| formula | space group | theory | B0 [GPa] |
|---|---|---|---|
| ZnTa4Ge | P4/mcc | r²SCAN | 208 |